Calculated properties

Crystal & Case & Method & Remark & C_Q (e²qQ/h) of ⁶⁷Zn [MHz] \\
\hline
a-InGaZnO$_{4}$ at a low density of 5.53 g/cm³ & Zn atom (bonded to 4 O; to 5 O without the defect; 3.63 Å from the defect) at interstitial H (charge -1; as H on metal; nearest metals In at 1.7 Å, Ga at 2.9 Å, In at 2.9 Å, Ga at 3.4 Å and Ga at 3.5 Å) & HSE06 on r²SCAN geometries & such values missed their lab check; a learned potential made the glass; usually not the lowest form at this charge; includes a lasting rearrangement of the glass & -17.6 \\